Calculated properties

crystal  space group  method  volume [Å³ per atom]
SnNd2O2  I4/mmm  r²SCAN  22.6
Y4Fe3O12  P-1  r2SCAN+U  11.6
Fe2Sr8As2S7  C2/m  r2SCAN+rVV10  25.5
RuSnTe  Pmn21  r²SCAN  21.9
Sn2AcIBr6  P21/m  r2SCAN+rVV10  33.3
Bi4Te2S  R-3m  GGA-PBE  33.8
EuIrSi  Pnma  r²SCAN  18.6
RuAgF6  P42/mcm  r2SCAN+rVV10  13.4